At the r2SCAN+rVV10 level, F2 adsorbed on amorphous SiO2 with 4.1 OH per nm² (coverage 0.69 per nm², reacted: split into F (on Si) and OHF (with OH from the surface, unbound), 1 F-F bond opened) (remark: this method missed its lab check; one small patch, and a learned potential made the glass; the surface is metastable, as it has a lower form; other products may be lower) shows an adsorption energy of the reacted state relative to the gas-phase molecule (negative if exothermic) of -2.08 eV.
According to HSE06-D3//r2SCAN+rVV10, BF3 adsorbed on bare Si0.5Ge0.5(100), with buckled dimers (p(2×2)) (coverage 0.82 per nm², reacted: split into BF2 (on Ge) and F (on Si), 1 B-F bond opened) (remark: the same calculation in r2SCAN+rVV10 missed its lab check; one random arrangement of the alloy; other products may be lower) has an adsorption energy of the reacted state relative to the gas-phase molecule (negative if exothermic) of -1.15 eV.